Calculated properties

Compound  Case  Method  Vacuum work function [eV]
InBi  (010)-oriented film, ~8 Å thick, indexed on the ordered crystal's axes, outermost In replaced by Al  HSE06 hybrid DFT  4.14
Al2Cu  (010)-oriented film, thickness ≈ 8 Å, indexed as {110} in the underlying cubic cell, Ru substituted for the outermost Cu  HSE06 hybrid DFT  4.35